DFT results

Task: estimate the r2SCAN+rVV10 result for trichloro(propyl)silane adsorbed on NH2/NH-terminated amorphous Si3N4 (4.3 NH2/nm², 4.3 NH/nm²) (surface cell area 1.16 nm²) (remark: one patch of a glass that a learned potential made; the slab has a lower form).
Answer: d_min(Cl_molecule–H_surface) 2.68 angstrom and sum of the Bader net atomic charges over the adsorbed molecule -0.02 e

Q: What does r2SCAN ΔSCF on r2SCAN+rVV10 geometries give for a Si atom (bonded to H and 3 Cl) of intact adsorbed SiHCl3 on adsorbate-free Mo (110) facet (at a coverage of 0.89/nm²) (remark: its lab check passed, but had no case like this; at best metastable, as a reacted form is lower)?
A: The Si 2p3/2 BE (vs. EF, one-point calibration to experiment) is 103.08 eV.

Q: What does DD-PBE0 on HSE06 geometries give for a gallium–nitrogen defect pair (Ga_Si–N_O) in α-quartz silicon dioxide (charge +1, spin 1/2, about C1 symmetry, nucleus: O with 2 Si at 1.58 to 1.61 Å, 3.55 Å from the atom with the most spin)?
A: The isotropic hyperfine interaction with the oxygen-17 nucleus is -1.48 MHz, the axial component of the ¹⁷O hyperfine tensor, (A∥ − A_iso)/2 is -1.49 MHz, the ¹⁷O quadrupolar coupling constant CQ is -5.37 MHz and the spin density integrated over the atom's Voronoi cell is 0.006 electrons.

Q: What does HSE give for iron replacing tin in rutile stannic oxide (charge +1, spin 3/2, about D2h symmetry, nucleus: Sn with 6 O at 2.05 to 2.12 Å, 3.69 Å from the atom with the most spin, mean of 4 alike) (remark: the ground state is unsure)?
A: The spin density integrated over the atom's Voronoi cell is 0.002 electrons, the atomic s spin population ρs (PAW sphere) is 0.002 electrons, the atomic p spin population ρp (PAW sphere) is 0.001 electrons and the d-orbital spin population in the atom's PAW sphere is -0.001 electrons.

Task: estimate the LAK on r2SCAN geometries result for GaN (P63mc) with Si on 2.08% of the Ga sites (9.2×10²⁰ cm⁻³) (periodic array of neutral dopants, at the undoped r2SCAN lattice, no spin-orbit coupling) (remark: the same calculation in HSE06 missed its lab check).
Answer: Fermi level position with respect to the valence band edge (EF − Ev) 3.816 eV, blue shift of the absorption edge 1.272 eV, electron conductivity effective mass 0.423 m₀ and Drude plasma frequency 1.73 eV

Task: estimate the harmonic transition-state theory on optB88-vdW//rev-vdW-DF2 result for the elementary step CH3CH2C(O)CHCCHC* + O* → CH3CHC(O)CHCCHC* + OH* on Ru(0001) (remark: the same calculation in rev-vdW-DF2 missed its lab check on barriers; the barrier may be too low, as DFT didn't follow the whole path).
Answer: log10 k_fwd (s⁻¹ per site, unit coverages) at 200 °C 0.7, log10 k_fwd (s⁻¹ per site, unit coverages) at 300 °C 2.9, log10 k_fwd (s⁻¹ per site, unit coverages) at 400 °C 4.4 and log10 of the reverse rate coefficient in s⁻¹ per surface site at 300 °C, for unit coverages of the reacting species 7.5

Task: estimate the BEEF-vdW on rescaled rev-vdW-DF2 geometries result for Br-substituted W(110) (one host atom replaced in the top layer) (Br does not stay on-site when relaxed) (remark: the same calculation in rev-vdW-DF2 missed its lab check on pure metals).
Answer: ΔE for host + HBr(g) → host with Br replacing one W + ½ H2(g) + W(s) -0.73 eV and segregation energy ΔE_seg referenced to a like site 4.4 Å beneath the surface (negative values favour this site) -5.98 eV

Q: What does CCSD(T)//ωB97X-D3(BJ) give for the gas-phase dissociative electron attachment e⁻ + TaF2Cl3 → TaFCl3⁻ + F (remark: not checked against measurements)?
A: The thermochemical threshold Eth(0 K) is 3.55 eV.

Q: What does rev-vdW-DF2 give for h-BN (monolayer, free-standing), defect: Se_N (remark: such values missed their lab check)?
A: The charge-state transition level (+1/0) referenced to the VBM is 2.20 eV, the ε(+1/0) − E_vac is -3.77 eV, the acceptor ionization energy (0/-1) is 3.65 eV and the ε(0/-1) − E_vac is -2.33 eV.

Task: estimate the PBEsol on HSE06 geometries result for an indium vacancy in IGZO (InGaZnO4) (P2/m) (Ga and Zn ordered in rows, charge 0, spin 1/2, on the In site with 6 O at a mean 2.19 Å, about C1 symmetry, nucleus: In with 6 O at 2.08 to 2.39 Å, 3.13 Å from the atom with the most spin) (remark: the state is in doubt; the isotropic part lacks core polarization).
Answer: isotropic part of the ¹¹⁵In hyperfine interaction -26.4 MHz and anisotropic ¹¹⁵In hyperfine interaction constant b (A∥ = a + 2b) -0.38 MHz

Q: What does BEEF-vdW on rescaled rev-vdW-DF2 geometries give for Zn in place of one Al atom 1.1 Å below the Al-terminated Al3Ta(110) surface (remark: the same calculation in rev-vdW-DF2 missed its lab check on pure metals)?
A: The formation energy of substitutional Zn on the Al site (referenced to the elemental solids) is 0.48 eV and the segregation energy ΔE_seg referenced to a like site 4.0 Å beneath the surface (negative values favour this site) is 0.10 eV.

Task: estimate the r²SCAN result for an In atom (neighbours O at 2.15, 2.17, 2.19 and 2.24 Å; H at 1.80 Å; nearest metal Zn at 2.96 Å; 1.8 Å from the defect) at interstitial H (charge -1; as H on metal; nearest metals In at 1.8 Å, Zn at 2.3 Å, Zn at 2.7 Å, Zn at 2.9 Å and Zn at 3.0 Å) in amorphous In-Zn oxide (In:Zn = 1:1) (remark: such values missed their lab check, which had only other elements; a learned potential made the glass; usually not the lowest form at this charge; includes a lasting rearrangement of the glass).
Answer: indium-115 quadrupolar coupling C_Q 226 MHz and asymmetry parameter of the nuclear quadrupole interaction 0.62

Q: What does rev-vdW-DF2//r2SCAN+rVV10 give for the reaction S-H* + HfCl4 → S-HfCl3* + HCl (first ligand exchange) on zinc-blende ZnS(110), with one H2S for each top Zn, a third of them split into SH and H (1.22 nm² cell) (remark: not checked against measurements)?
A: The binding energy before reaction (negative if bound) is -0.89 eV, the overall reaction energy, from separated reactants to separated products is -0.01 eV, the best-site reaction energy including product desorption, from separated reactants to separated products (best of the sites found) is -0.27 eV, the energy change from separated reactants to products still adsorbed on the surface is -0.19 eV and the product desorption energy is 0.18 eV.

Task: estimate the r²SCAN result for LiTaO3 (R3c) (LiNbO3-type structure, in tension along [10-11], other stresses relaxed).
Answer: effective elastic modulus of the slowest sound wave at tensile strain ε = 10% -0.5 GPa and effective elastic modulus of the slowest sound wave at tensile strain ε = 12.5% -1.1 GPa

Task: estimate the r2SCAN+rVV10 result for one Ga atom on free-standing monolayer h-BN with a six-atom hole (one ring) (remark: this method missed its lab check).
Answer: Eb at the lowest-energy site, relative to the free atom (positive = bound) 4.54 eV, ΔE at the most stable site vs. bulk Ga -1.51 eV and ΔE at the most stable site, relative to an adatom on the defect-free sheet -4.22 eV

Q: What does transition-state theory on ωB97M-V//r2SCAN+rVV10 give for the reaction Si-H* + ZrCl4 → Si-ZrCl3* + HCl (ligand exchange on a hydrogen-ended surface) on Si0.5Ge0.5 (100) (2x1, H termination, 1 H/dimer atom) (1.22 nm² supercell) (remark: not checked against measurements; one random arrangement of the alloy; the products lie above the transition state)?
A: The log10 r (r in s⁻¹ per free site), from the gas phase at 1 Torr and 100 °C is -14.3, the log10 r (r in s⁻¹ per free site), from the gas phase at 1 Torr and 200 °C is -10.8, the log10 r (r in s⁻¹ per free site), from the gas phase at 1 Torr and 300 °C is -8.5, the log10 r (r in s⁻¹ per free site), from the gas phase at 1 Torr and 400 °C is -6.9, the log₁₀ of the first-order rate constant for reaction from the adsorbed state, in s⁻¹, at 100 °C is -10.5 and the log₁₀ of the first-order rate constant for reaction from the adsorbed state, in s⁻¹, at 200 °C is -5.5.